Simulation summary

## Mg3Al2P4 (C2/c)
optB86b-vdW results
calculated band gap: 1.31 eV